Calculated properties

With r2SCAN, we obtain for RhSb (Pnma) a G of 64 GPa and an elastic modulus of 167 GPa.

Calculations on CdZnV2O6 (P-1) with r2SCAN yield a G of 36 GPa and an elastic modulus of 96 GPa.